Compound; Space group; System; Functional; Remark; Result
clean Co(0001) surface; -; "C atom (bonded to H, 2 C and Mo; C-C 1.45 to 1.46 Å, C-Mo 2.23 Å) of intact adsorbed Mo(C6H6)2, adsorbed at an areal density of 1.19/nm²"; RPBE ΔSCF on r²SCAN+rVV10 geometries; "not checked against measurements; partly dissociated, with a bond stretched by over 18%"; core-level C 1s binding-energy shift (relative to C bonded to H, 2 C and Mo in gaseous Mo(C6H6)2, after adding the adsorbate-free surface's work function) -1.32 eV
pre-reactive complex in the gas-phase reaction of MoI₄ with (CH₃)₃CNH₂ forming Mo((CH₃)₃CNH)I3 and HI; -; triplet spin state; ωB97X-D3(BJ); -; "ΔS(298 K, 1 bar) relative to separated reactants -167.7 J/(mol K); q_Hirshfeld (first reactant fragment) -0.16 e; spin density summed over the first reactant's atoms 1.96"
4H-SiC; P63mc; P on Si's site next to interstitial F, 4H polytype, charge +1, spin 1/2, on the quasi-cubic site of Si, about C1 symmetry, nucleus: C with 1 P at 1.80 Å and 3 Si at 1.89 to 1.93 Å, 2.65 Å from the atom with the most spin; DFT-HSE06; this charge is never the stable one; "¹³C hyperfine tensor eigenvalue with the smallest absolute value 12.6 MHz; middle principal component of the carbon-13 HFC tensor (ordered by magnitude) 12.8 MHz; principal ¹³C hyperfine coupling constant of largest magnitude 21.3 MHz; core-polarization correction to the ¹³C Fermi-contact hyperfine coupling -2.17 MHz"
(001) facet of monoclinic-phase HfO₂, fluorinated to 7.6 bridging F per nm²; -; "surface Hf atom (bonded to 4 O and 2 F, and to O of the adsorbate; 1.0 Å below the adsorbate-free surface's top heavy atom) beside reacted hexafluoroacetylacetone (enol) (split into C5HF6O2 (on Hf) and H (on O)), adsorbed at an areal density of 0.95/nm²"; PBEsol ΔSCF on r²SCAN+rVV10 geometries; "its lab check passed, but had no case like this; one of several forms of this termination; the surface is metastable, as it has a lower form; its calibration, in a metal, may not carry over; other products may be lower; less sure for a transition metal in a compound"; BE(Hf 4f7/2) relative to E_vac of the surface prior to adsorption (single-line experimental calibration) 22.24 eV
hydroxylated anatase TiO₂(001) slab with 4.7 terminally bound OH per nm² of surface; -; "C atom (in C6H16N, which has no bond to the surface; bonded to 2 H, N and C; one of 3 alike) of reacted NEt3 (turned into C6H16N (with H from the slab, with no bond to the surface)), adsorbed at an areal density of 0.78/nm²"; r²SCAN on r²SCAN+rVV10 geometries; "the real surface's full reconstruction is left out; other products may be lower"; "ground-state partial charge on C from Bader analysis 0.27 e; q_Bader(C) with the core hole (hole charge included) -0.78 e; screening electrons gained by the adsorbate with the core hole (Bader count, which overstates charge transfer) 0.08; spread of initial-state C 1s binding-energy shifts over like sites (maximum minus minimum) 0.35 eV"
amorphous ternary oxide containing indium and zinc in a mole ratio of 2 to 1; -; "18 O atoms (those within 4 Å of the defect) at an O vacancy with one H 2.8 Å away (charge -1; as H on metal; the missing O was bonded to 3 In; the metals nearest to the vacant site are In at 1.4 Å, Zn at 2.0 Å, Zn at 2.4 Å, In at 2.5 Å and Zn at 3.2 Å)"; DFT-r2SCAN; "not checked against measurements; a learned potential made the glass; the structure isn't a minimum in HSE06; it may ionize in a larger cell; metals trap two of the electrons, and in HSE06 such forms are almost never as stable as charge +1; without the cell's charged background, about 0.2 eV higher per unit of positive charge"; mean initial-state ΔEB(O 1s) relative to the same atoms with no defect -0.04 eV
hydrogen interstitial (H_i) in a-InGaZnO₄ quenched at a rate of 270 K/ps; -; 168-atom cell, configuration 5; HISS + transition-state theory with r²SCAN prefactors; "a learned potential made the glass; the activation energy is too high, to judge by measurements"; "lg(D / cm² s⁻¹) at 100 °C for q = +1 -14.8; lg(D / cm² s⁻¹) at 200 °C for q = +1 -11.8; lg(D / cm² s⁻¹) at 300 °C for q = +1 -9.9; lg(D / cm² s⁻¹) at 400 °C for q = +1 -8.7"
hydroxylated α-Al₂O₃(0001), with 15.3 bridging OH per nm²; -; "reaction O-TiCl3* + H2O → O-TiCl2(OH)* + HCl (co-reactant's ligand exchange; following O-H* + TiCl4 → O-TiCl3* + HCl; the grafted Ti is bonded to one O and two OH of the surface), calculated in a cell of 1.37 square nanometers"; transition-state theory on HSE06-D3(BJ)//r²SCAN+rVV10; "r2SCAN+rVV10 missed its lab check on barriers; the products lie above the transition state"; "log10 of the rate constant (s⁻¹) for reaction from the adsorbed state at 300 °C 4.1; log10 of the rate constant (s⁻¹) for reaction from the adsorbed state at 400 °C 5.2"
Sn on Ga's site with added H near the interface of amorphous SiO2 on β-Ga2O3(-201); -; 2.6 Å from interface 1 on the β-Ga₂O₃ side; DFT-HSE06; one site in one model; net spin polarization N↑ − N↓ in charge state 0 0.00 Bohr magnetons
Si(SiH₃)₂(OH)-H + CH3COOOH + HF reaction in water oxidizing the Si-H bond (silicon cluster model); -; 3 additional explicit water molecules, 1 M preassociated etchant, stepwise oxidation; ωB97M-V/C-PCM//B3LYP-D4; "this method missed its lab check; in ωB97M-V/SMD it lies below a neighboring minimum, so is no barrier from that side"; activation free energy ΔG‡ from the isolated reactants to TS1 at 25 °C (H transfer with formation of the Si-O bond) 61.9 kJ/mol
Al vacancy near the heterointerface of Al₀.₅Ga₀.₅N grown pseudomorphically on GaN(0001); -; 6.0 Å inside Al₀.₅Ga₀.₅N, measured from interface 2 with the N-polar (0001̄) face of GaN, bonded to 4 N; HISS; "one site in one model; a broken-symmetry spin state; the same calculation in HSE06 missed its lab check"; effective correlation energy U (negative for negative-U behavior), charge state 0 0.25 eV
Re(0001) with 8.6 F/nm² on the terrace; -; etch step *ReF4 + *F → ReF5(g) (the Re is an adatom, and takes F from the terrace), simulation cell with a 1.05 nm² cross-section parallel to the surface; rev-vdW-DF2//r²SCAN+rVV10; "not checked against measurements; the open-shell product is less sure; the reference surface relaxed to a lower form; the surface rearranged as it relaxed"; highest overall barrier between any state and a later state, with the desorption step counted 3.04 eV